| Crystal | Space group | Case | Functional | Remark | Result |
|---|---|---|---|---|---|
| β-gallium(II) sulfide | - | V_{S} center | r2SCAN+rVV10 with HSE06 band edges | - | unpaired electrons (charge 0) 0.00; unpaired electrons (charge -1) 1; unpaired electrons (charge -2) 0.00 |
| Be2SeS | I-42d | F on S's site | r2SCAN with HSE06 band edges | - | unpaired electrons (charge +1) 0.00; unpaired electrons (charge 0) 1; unpaired electrons (charge -1) 0.00 |
| wolframite InTaO4 | P2/c | Cr on Ta's site | r2SCAN with HSE06 band edges | further charges may be stable | unpaired electrons (charge +1) 0.00; unpaired electrons (charge 0) 1; unpaired electrons (charge -1) 2; unpaired electrons (charge -2) 3 |
| rutile magnesium fluoride | P4_2/mnm, no. 136 | Cl_{F} center | r2SCAN with HSE06 band edges | - | unpaired electrons (charge +3) 1; unpaired electrons (charge +2) 0.00; unpaired electrons (charge +1) 1; unpaired electrons (charge 0) 0.00 |
| GaLaSr2O5 | Fmmm, no. 69 | V_{Sr} center, site 8f at 0.25 0.25 0.25 | r2SCAN with HSE06 band edges | further charges may be stable | unpaired electrons (charge +2) 0.00; unpaired electrons (charge -1) 1; unpaired electrons (charge -2) 0.00 |
| AlZn2CuS4 | I-42m, no. 121 | Zn_{Al} center | r2SCAN with HSE06 band edges | further charges may be stable | unpaired electrons (charge 0) 1; unpaired electrons (charge -1) 0.00 |
| 3R-molybdenum disulphide | R3m, no. 160 | Co_{Mo} center | r2SCAN+rVV10 with HSE06 band edges | - | unpaired electrons (charge +1) 0.00; unpaired electrons (charge 0) 3; unpaired electrons (charge -1) 4; unpaired electrons (charge -2) 5 |
| rock-salt yttrium nitride | Fm-3m, no. 225 | N_{i} center | r2SCAN with HSE06 band edges | - | unpaired electrons (charge +1) 2; unpaired electrons (charge 0) 1; unpaired electrons (charge -1) 0.00 |
| AlVO4 | C2/m | interstitial V | r2SCAN with HSE06 band edges | further charges may be stable | unpaired electrons (charge +5) 0.00; unpaired electrons (charge +4) 1; unpaired electrons (charge +3) 2; unpaired electrons (charge +2) 3; unpaired electrons (charge +1) 4; unpaired electrons (charge 0) 3 |
| BaBe2Si2O7 | Pmn21 | Si vacancy | r2SCAN with HSE06 band edges | further charges may be stable | unpaired electrons (charge +2) 0.00; unpaired electrons (charge +1) 1; unpaired electrons (charge 0) 0.00; unpaired electrons (charge -1) 1; unpaired electrons (charge -2) 0.00; unpaired electrons (charge -3) 1 |
| Hf2Na5F13 | C2/m, no. 12 | Hf_{Na} center, site 2a at 0 0 0 | r2SCAN with HSE06 band edges | - | unpaired electrons (charge +3) 0.00; unpaired electrons (charge +2) 1; unpaired electrons (charge +1) 0.00; unpaired electrons (charge 0) 1; unpaired electrons (charge -1) 0.00; unpaired electrons (charge -2) 1 |
| ZrAc2Cs2Se6 | C2/m, no. 12 | Hf_{Ac} center | r2SCAN+rVV10 with HSE06 band edges | further charges may be stable | unpaired electrons (charge +1) 0.00; unpaired electrons (charge 0) 1 |